## TaCuZn2 [P4/mmm], (110) surface, 5.9 Å film
r2SCAN meta-GGA results
mean density of states in a window of roughly ±0.2 eV centred on E$_F$: 0.553 states/eV per atom

## MgRuCoGe (110) surface [F$\bar{4}$3m, cubic], slab thickness = 18.8 Å
HSE06 hybrid DFT results
mean density of states in a window of roughly ±0.2 eV centred on E$_F$: 0.342 states/eV per atom

## Mg$_6$AgAl (100) surface [I4/mmm, tetragonal], slab thickness = 8.9 Å
SG4 results
remark: doubtful
mean density of states in a window of roughly ±0.2 eV centred on E$_F$: 0.372 states/eV per atom

## Cr3B2 [P4/mbm]
DFT (PBEsol) results
mean density of states in a window of roughly ±0.2 eV centred on E$_F$: 0.765 states/eV per atom
G$_{Hill}$: 217.4 GPa
Young's modulus E in the Hill approximation: 532.2 GPa
C$_{11}$: 623.7 GPa
C$_{12}$: 165.8 GPa
C$_{13}$: 192.1 GPa

## NbRhAu (110) surface [I4mm, tetragonal], slab thickness = 4.7 Å
r2SCAN+SOC results
mean density of states in a window of roughly ±0.2 eV centred on E$_F$: 0.768 states/eV per atom

## Bi$_3$Sb$_2$Te$_2$ (100) surface [C2/m, monoclinic], slab thickness = 21.6 Å
r2SCAN meta-GGA results
mean density of states in a window of roughly ±0.2 eV centred on E$_F$: 0.301 states/eV per atom

## Mg$_3$IrAu$_2$ [P4/mmm, tetragonal]
r2SCAN+SOC results
mean density of states in a window of roughly ±0.2 eV centred on E$_F$: 0.292 states/eV per atom

## Nb$_2$VMo [Fm$\bar{3}$m, cubic]
BLYP results
mean density of states in a window of roughly ±0.2 eV centred on E$_F$: 1.246 states/eV per atom
mean Fermi velocity ⟨v$_F$⟩: 4.894 10⁵ m/s

## TaPd$_5$Al$_4$ (101) surface [P4/mmm, tetragonal], slab thickness = 8.7 Å
DFT (PBEsol) results
mean density of states in a window of roughly ±0.2 eV centred on E$_F$: 0.499 states/eV per atom

## Ru$_3$Pt$_5$ (110) surface [P4/mmm, tetragonal], slab thickness = 9.6 Å
DFT (PBEsol) results
remark: doubtful
mean density of states in a window of roughly ±0.2 eV centred on E$_F$: 1.378 states/eV per atom

## Fe$_3$Pt$_2$Ni$_5$ (110) surface [P4/mmm, tetragonal], slab thickness = 7.3 Å
r2SCAN meta-GGA results
mean density of states in a window of roughly ±0.2 eV centred on E$_F$: 0.887 states/eV per atom
near-E$_F$ spin polarization: -63.54 %
maximum site-projected spin moment: 3.348 μB

## TiAuAl, (11$\bar{2}$0) surface slab, approximately 9 Å thick, with Ga on the outermost Al sites
r2SCAN meta-GGA results
mean density of states in a window of roughly ±0.2 eV centred on E$_F$: 0.923 states/eV per atom

## BaTiNiAs$_2$, (100) surface slab, approximately 12 Å thick, with Hf on the outermost Ti sites
DFT (PBEsol) results
mean density of states in a window of roughly ±0.2 eV centred on E$_F$: 0.388 states/eV per atom
near-E$_F$ spin polarization: 19.21 %
maximum site-projected spin moment: 0.169 μB

## ZrNb$_2$Mo$_2$, (001) surface slab, thickness t ≈ 9 Å (ordered-cell indices), Cr substitution at the outermost Mo sites
DFT (PBEsol) results
mean density of states in a window of roughly ±0.2 eV centred on E$_F$: 1.116 states/eV per atom
near-E$_F$ spin polarization: -7.53 %
maximum site-projected spin moment: 2.621 μB

## Nb$_3$Pd$_2$ [I4/mmm, tetragonal]
optB88-vdW results
mean density of states in a window of roughly ±0.2 eV centred on E$_F$: 0.784 states/eV per atom

## CaNiSb$_2$ (100) surface [P4/nmm, tetragonal], slab thickness = 4.3 Å
HSE06 hybrid DFT results
remark: doubtful
mean density of states in a window of roughly ±0.2 eV centred on E$_F$: 0.370 states/eV per atom

## ErCuAl (10$\bar{1}$0) surface [P$\bar{6}$2m, hexagonal], slab thickness = 6.0 Å
DFT (PBEsol) results
mean density of states in a window of roughly ±0.2 eV centred on E$_F$: 2.806 states/eV per atom
near-E$_F$ spin polarization: -76.85 %
maximum site-projected spin moment: 2.515 μB

## Ag$_2$AsS$_3$ [Imm2, orthorhombic]
r2SCAN meta-GGA results
remark: doubtful
mean density of states in a window of roughly ±0.2 eV centred on E$_F$: 0.362 states/eV per atom

## LaRhSi2 [Cmcm], (001) surface, 8.4 Å film
SOGGA results
mean density of states in a window of roughly ±0.2 eV centred on E$_F$: 0.604 states/eV per atom

## MnPd$_4$Cu$_4$, (110) surface slab, thickness t ≈ 11 Å (ordered-cell indices), Ag substitution at the outermost Cu sites
DFT (PBEsol) results
mean density of states in a window of roughly ±0.2 eV centred on E$_F$: 0.447 states/eV per atom
near-E$_F$ spin polarization: 0.12 %
maximum site-projected spin moment: 3.731 μB

## CoNi$_3$Cu$_2$, (0001) surface slab, approximately 12 Å thick, with Pt on the outermost Ni sites
MGGAC results
mean density of states in a window of roughly ±0.2 eV centred on E$_F$: 0.688 states/eV per atom
maximum site-projected spin moment: 2.027 μB

## ordered PdIn$_{0.75}$Al$_{0.25}$ (110) surface [P4/mmm, tetragonal], slab thickness = 6.6 Å
HSE12 results
mean density of states in a window of roughly ±0.2 eV centred on E$_F$: 0.411 states/eV per atom

## Mg$_6$Pd$_2$Cu (11$\bar{2}$0) surface [P$\bar{3}$m1, trigonal], slab thickness = 6.9 Å
HSE12s results
mean density of states in a window of roughly ±0.2 eV centred on E$_F$: 0.450 states/eV per atom

## Ta$_4$PtNi (101) surface [P4/mcc, tetragonal], slab thickness = 3.9 Å
r2SCAN meta-GGA results
mean density of states in a window of roughly ±0.2 eV centred on E$_F$: 1.122 states/eV per atom